First-principles data

MgNiSiO4 (Pnma) by r²SCAN+U and HSE06 -> centre of the most intense infrared absorption band 860 1/cm, I<sub>IR</sub> of the strongest band 695 km/mol, total integrated IR intensity 4220 km/mol, wavenumber of the highest-lying longitudinal polar phonon 1065 1/cm
Al1 Ni1 O4 Zn1 (C2/c, no. 15) by r²SCAN+U and HSE06 -> centre of the most intense infrared absorption band 561 1/cm, I<sub>IR</sub> of the strongest band 713 km/mol, total integrated IR intensity 3927 km/mol, wavenumber of the highest-lying longitudinal polar phonon 749 1/cm
layered LiNbO<sub>2</sub> by DFT-r2SCAN -> centre of the most intense infrared absorption band 444 1/cm, I<sub>IR</sub> of the strongest band 1162 km/mol, total integrated IR intensity 2175 km/mol, wavenumber of the highest-lying longitudinal polar phonon 733 1/cm
Bi2 O1 S2 (P4/nmm, no. 129) by r²SCAN+rVV10 and r²SCAN -> centre of the most intense infrared absorption band 70 1/cm, I<sub>IR</sub> of the strongest band 2734 km/mol, total integrated IR intensity 6763 km/mol, wavenumber of the highest-lying longitudinal polar phonon 513 1/cm
C1 Fe1 N2 (P6<sub>3</sub>/mmc, no. 194) by r²SCAN+U and HSE06 -> centre of the most intense infrared absorption band 2062 1/cm, I<sub>IR</sub> of the strongest band 4379 km/mol, total integrated IR intensity 5475 km/mol, wavenumber of the highest-lying longitudinal polar phonon 2227 1/cm
Ag1 Cs1 N2 O6 (C2/m, no. 12) by DFT-r2SCAN -> centre of the most intense infrared absorption band 1390 1/cm, I<sub>IR</sub> of the strongest band 1409 km/mol, total integrated IR intensity 3974 km/mol, wavenumber of the highest-lying longitudinal polar phonon 1516 1/cm
BaPdO3 (P63cm) by DFT-r2SCAN -> centre of the most intense infrared absorption band 459 1/cm, I<sub>IR</sub> of the strongest band 1583 km/mol, total integrated IR intensity 2825 km/mol, wavenumber of the highest-lying longitudinal polar phonon 617 1/cm
Ba1 La2 Mn1 Se5 (I4/mcm, no. 140) by r²SCAN+rVV10 and PBEsol+U -> centre of the most intense infrared absorption band 129 1/cm, I<sub>IR</sub> of the strongest band 443 km/mol, total integrated IR intensity 2527 km/mol, wavenumber of the highest-lying longitudinal polar phonon 295 1/cm
La6 Mn1 S14 Sn2 (P3, no. 143) by r²SCAN and PBEsol+U -> centre of the most intense infrared absorption band 169 1/cm, I<sub>IR</sub> of the strongest band 1933 km/mol, total integrated IR intensity 11157 km/mol, wavenumber of the highest-lying longitudinal polar phonon 402 1/cm
H1 La2 Li1 O3 (Immm, no. 71) by DFT-r2SCAN -> centre of the most intense infrared absorption band 180 1/cm, I<sub>IR</sub> of the strongest band 1345 km/mol, total integrated IR intensity 7983 km/mol, wavenumber of the highest-lying longitudinal polar phonon 1365 1/cm
Cs3 Fe2 S4 (Pnma, no. 62) by r²SCAN+rVV10 and HSE06 -> centre of the most intense infrared absorption band 276 1/cm, I<sub>IR</sub> of the strongest band 406 km/mol, total integrated IR intensity 1484 km/mol, wavenumber of the highest-lying longitudinal polar phonon 366 1/cm
NaSbF4 (P21/c) by r²SCAN+rVV10 and r²SCAN -> centre of the most intense infrared absorption band 289 1/cm, I<sub>IR</sub> of the strongest band 228 km/mol, total integrated IR intensity 1596 km/mol, wavenumber of the highest-lying longitudinal polar phonon 577 1/cm